Simulation summary

With PET-OMat-S (machine-learned potential), we obtain for monoclinic Y2Pt6Al (C2/m) a cell volume per atom of 18.3 Å3/atom.